## RuCo2Ni2RhAl6 (space group Pmm2, no. 25)
DFT (PBEsol) results
average DOS within approximately ±0.4 eV of the Fermi level: 0.416 states/eV per atom
degree of spin polarisation around EF: 0.81 %
Voigt–Reuss–Hill shear modulus: 100.1 GPa
Hill-averaged Young's modulus: 255.4 GPa
max. Γ phonon freq. (computed cell): 421.1 cm-1
maximum site-projected spin moment: 0.445 Bohr magnetons

## Zr2Ta3C5 (space group I4/mmm, no. 139)
BEEF-vdW results
average DOS within approximately ±0.4 eV of the Fermi level: 0.287 states/eV per atom

## Sc2S2Se (space group Immm, no. 71)
DFT (PBEsol) results
remark: without LO-TO splitting
highest optical phonon frequency at Γ: 327 cm-1

## MnI2O6 (space group P2_1, no. 4), N_O center (site 6 of 6), 8.33% N
HSE06 hybrid DFT results
remark: not the ground state; doubtful
calculated max. energy gap near EF: 1.745 eV